Calculated properties

compound; symmetry; functional; remark; result
Pb2Mn; #140; DFT-LDA; not the ground state; volume per atom 21 A^3/atom
Ni3PtZr2Si4; #115; hybrid DFT (HSE06); without LO-TO splitting; ω_max(Γ) 455 cm-1
Mo3W2Ta4; #164; EAM (force field); -; volume per atom 17 A^3/atom
WNbSe4; #8; GFN1-xTB (tight binding); -; "density of electronic states g(E) within roughly 0.2 eV on either side of the Fermi level 0.651 states/eV per atom; Voigt–Reuss–Hill shear modulus 33.82 GPa; Young's modulus (Voigt–Reuss–Hill average) 86.70 GPa; Poisson's ratio (Voigt–Reuss–Hill average) 0.282"